DFT results

Q: What does PBEsol+DMFT give for L12 Mn3Ge (Pm-3m) (-2.4% uniaxial strain along [001])?
A: The maximum long-time d-shell magnetic moment in the paramagnetic phase is 2.862 μ_B and the maximum instantaneous local moment of a d shell is 3.213 μ_B.

Task: estimate the PET-OMat-S (machine-learned potential) result for YSc2AlN4 (R-3m) ((10-10)-plane biaxial strain: -0.8%) (remark: without LO-TO splitting).
Answer: top zone-centre optical mode 654 1/cm

Q: What does MACE-MPA-0 (machine-learned potential) give for InGaAs2 (Cm) ((001)-plane biaxial strain: -0.75%)?
A: The mean atomic volume is 26.6 Å³ per atom.

Task: estimate the DFT (LDA) result for LiRuBr6 (R-3) (remark: not the ground state).
Answer: density of states N(E) averaged over approximately E_F ± 0.2 eV 1.012 states/eV per atom, spin polarisation in the vicinity of the Fermi level -3.95 % and highest spin moment of any atom 0.694 μ_B

Task: estimate the PET-OMat-S (machine-learned potential) result for Ba2Ag2PAs (Amm2).
Answer: mean atomic volume 27.6 Å³ per atom

Q: What does hybrid DFT (HSE06) give for Ti3Mo2Zn (P4/mmm)?
A: The density of states N(E) averaged over approximately E_F ± 0.2 eV is 0.856 states/eV per atom, the single-crystal elastic constant C11 is 224.2 GPa, the single-crystal elastic constant C12 is 137.3 GPa, the single-crystal elastic constant C13 is 95.95 GPa, the single-crystal elastic constant C33 is 211.8 GPa and the single-crystal elastic constant C44 is -45.92 GPa.

Task: estimate the DFT (PBEsol) result for CdSn2ZnO4 (Pm).
Answer: average electron effective mass 0.22 m0

Q: What does hybrid DFT (HSE06) give for Ga5PAs4 (I-4) (remark: without LO-TO splitting)?
A: The top zone-centre optical mode is 356 1/cm.

Q: What does DFT (PBEsol) give for ScCdNi4 (F-43m) (+2% uniaxial strain along [001])?
A: The mean atomic volume is 13.1 Å³ per atom.

Q: What does DFT (PBEsol) give for YPd4Ag (F-43m)?
A: The ρ(300 K) is 23.5 uOhm cm.

Q: What does DFT (r2SCAN) give for NiRu (P4/mmm) (using the NiPt cell parameters)?
A: The average nearest-neighbor distance is 2.621 angstrom and the mean bond length between the Ru site and its 12 nearest neighbours is 2.650 angstrom.

Q: What does PBEsol+SOC give for W5Au (Cmmm)?
A: The density of states N(E) averaged over approximately E_F ± 0.2 eV is 0.561 states/eV per atom.

Q: What does PET-MAD-S 1.6 (machine-learned potential) give for Ba8Cu3Au (C2/m)?
A: The bulk elastic modulus is 18 GPa.

Q: What does mBJ give for SnSi3 (P-3m1) (at 6 GPa)?
A: The calculated band gap is 0.32 eV.

Task: estimate the hybrid DFT (HSE06) result for GaAlSSe2 (Cc).
Answer: calculated band gap 3.23 eV

Task: estimate the DFT (r2SCAN) result for fergusonite lutetium orthoniobate ((001)-plane biaxial strain: +1%).
Answer: minimum optical phonon frequency ω_min at the Γ point (imaginary modes negative) 108.8 1/cm